DFT results

trigonal ZnSiN2 (space group P3m1, No. 156), (11-20)-oriented surface, thickness t = 7.7 Å by GGA-PBE → EA 4.17 eV
Cu6GaSn (space group P-6m2), neutral Cu vacancy (site 2 of 2), 24-atom cell by GGA-PBEsol → DOS within ~0.4 eV of EF 0.323 states/eV per atom